Q: What does HSE06 give for Ba2BiTaO6 in C2/m?
A: The me* is 0.49 mₑ.

Task: estimate the r2SCAN result for monoclinic ZrTaSi₃C₅ in Cm, #8.
Answer: ΔHf -0.11 eV/atom

Q: What does PBEsol give for monoclinic lithium lutetium osmium oxide (LiLu₂OsO₆) in P2₁/c, #14?
A: The ΔHf is -2.49 eV/atom.

Task: estimate the r2SCAN result for TaIr in Pm-3m.
Answer: D(E) averaged from about 0.2 eV below to about 0.2 eV above EF 1.254 states/eV per atom and average band velocity magnitude at EF 5.009 10⁵ m/s

Q: What does r2SCAN+rVV10 give for monoclinic ordered AlGeTe₀.₅Se₀.₅ in P2/m, #10?
A: The volume per atom is 26.3 Å^3/atom.

Task: estimate the SevenNet-0 (machine-learned potential) result for tetragonal intermetallic Ni₅Ag₂Sn in I4/mmm, #139.
Answer: VRH shear modulus G 38.43 GPa, modulus of elasticity (Hill average) 105.2 GPa, C11 176.8 GPa, C12 104.2 GPa, C13 125.2 GPa and C33 146.1 GPa

Task: estimate the LAK result for orthorhombic ZnHF in Pmn2₁, #31.
Answer: me* 0.36 mₑ

Task: estimate the HSE06 result for orthorhombic cobalt tin arsenide (Co₅SnAs₂) in Immm, #71.
Answer: calculated band gap Eg 0.00 eV

Task: estimate the HSE06 result for Ta3Pd in Cmmm (at 12 GPa).
Answer: D(E) averaged from about 0.2 eV below to about 0.2 eV above EF 0.737 states/eV per atom and average band velocity magnitude at EF 4.857 10⁵ m/s

Q: What does HSE06 give for trigonal lithium actinium arsenide (Li₃AcAs₂) in P3̄m1, #164?
A: The volume per atom is 20.3 Å^3/atom.

Q: What does r2SCAN give for monoclinic Au₆Si₂O₇ in C2/m, #12?
A: The volume per atom is 15.0 Å^3/atom.

Q: What does r2SCAN+rVV10 give for Na2IrF6 in P-31m (+1% biaxial strain in the (0001) plane)?
A: The calculated band gap Eg is 0.46 eV.